Task: estimate the DFT (r2SCAN) result for PtPdIn [#12].
Answer: lowest zone-centre optic mode frequency (negative when imaginary) 69.15 1/cm

Task: estimate the DFT (r2SCAN) result for barium hexafluorohafnate [#166].
Answer: formation energy -4.16 eV/atom